DFT results

* Sn$_{8}$AuCu in C222: LAK volume 27.0 Å³/atom
* Zn3SSeTe in No. 44: DFT (LDA) volume 22.8 Å³/atom
* TaBiSe$_{4}$ in P$\bar{6}$m2: PBE+D3(BJ) volume 24.1 Å³/atom
* lithium thiophosphate in I$\bar{4}$2m: DFT-PBE volume 20.0 Å³/atom
* lanthanum lutetium oxide in P3m1, +1.6% uniaxial strain along [0001]: DFT-PBE volume 14.8 Å³/atom
* CdAg$_{3}$ in P6$_{3}$/mmc, -1.5% uniaxial strain along [0001]: DFT-PBE volume 18.1 Å³/atom
* AlGa$_{5}$As$_{6}$ in P3m1, -0.8% uniaxial strain along [1-100]: PET-OMAD-S (machine-learned potential) volume 22.7 Å³/atom
* TiKS$_{2}$ in R$\bar{3}$m: DFT-PBE volume 21.2 Å³/atom